Crystal & Symmetry & Method & Remark & Heat of formation [eV per atom] & lab value \\
\hline
MgLaPt2Al2 & P-3m1 & DFT-HSE06 & - & -1.07 & - \\
rhombohedral Ca$_{4}$Sn$_{2}$Zn & R-3m & DFT-PBEsol & - & -0.57 & - \\
Y2CoNi4Sn3 & P-4m2 & mBEEF & doubtful: it includes the strain energy of another functional's geometry & -0.51 & - \\
triclinic Br$_{4}$C$_{6}$F$_{8}$N$_{2}$O$_{6}$ & P-1 & r²SCAN+D3(BJ) & - & -0.78 & - \\
Zn4P6N12S & I-43m & DFT (LDA) & doubtful: it includes the strain energy of another functional's geometry & -0.94 & - \\
orthorhombic Mg$_{2}$O$_{4}$Pd & Cmmm & DFT-HSE06 & - & -1.83 & - \\
MoPt4S6Se4 & P3m1 & OFR2 & doubtful: it includes the strain energy of another functional's geometry & -0.45 & - \\
tetragonal BeTe$_{4}$Zn$_{3}$ & I-42m & PET-OMAD-S+D3(BJ) (machine-learned potential) & - & -0.31 & - \\
trigonal Al$_{3}$Ni$_{5}$ & P3m1 & DFT-HSE06 & doubtful & -0.19 & - \\
monoclinic Br$_{3}$C$_{3}$N$_{3}$ & C2/c & HSE06+D3(BJ) & - & 0.09 & BrCN (Pmmn): formation enthalpy 32.5 kcal/mol, or 0.47 eV/atom (298 K, alkaline hydrolysis calorimetry) \\
Sn2Si2SbPAs2 & C2 & MS2 & doubtful: it includes the strain energy of another functional's geometry & 0.15 & - \\
CuBiS2 & I-42d & r²SCAN+D3(BJ) & doubtful: it includes the strain energy of another functional's geometry & -0.27 & CuBiS2 (Pnma): formation enthalpy -138.2 kJ/mol (298 K, EMF) \\